In substituting for Ag in Ba3Pd7Ag2 [C2/m] (1 in 6) was studied in r2SCAN+SOC (remark: doubtful: it includes the strain energy of another functional's geometry), where its substitution energy E_sub equals -0.69 eV.